Crystal	Space group	Theory	Result
AlPt2Ta	P4/mmm, No. 123	r²SCAN	free-carrier plasma energy without interband screening 5.92 eV; smallest eigenvalue of the unscreened plasma frequency tensor 5.56 eV; energy of the lowest-lying plasmon 21.60 eV; plasmonic quality factor −ε1/ε2 at 633 nm 0.35; solar absorptance αs (opaque) 39 %; T_vis of a 10 nm film 35 %
Al3Hf2Ir2NiZr	Amm2, No. 38	r²SCAN	free-carrier plasma energy without interband screening 3.70 eV; smallest eigenvalue of the unscreened plasma frequency tensor 1.82 eV; energy of the lowest-lying plasmon 17.35 eV; solar absorptance αs (opaque) 43 %; T_vis of a 10 nm film 19 %; spectral width of the indefinite-permittivity range 0.00 eV